Computed values

An ordered monolayer of the carboxylic acid C13H26O2 (R-COOH → RCOO* + ½ H2, R = dodecyl) on theta-TaN(0001) terminated by Ta (packing density 4.48 molecules/nm², 1 per supercell) was studied in optB88-vdW on rev-vdW-DF2 geometries (remark: not checked against measurements; noisy by about 0.05 eV), where its work function of the uncoated surface equals 5.26 eV.